Computed values

Ti15In6BiAs2 (Fmmm) by r²SCAN+rVV10 (remark: doubtful: it includes the strain energy of another functional's geometry) → energy relative to the composition-weighted average of Ti5In2Bi and Ti5In2As in their I4/mmm forms 9.069 meV/atom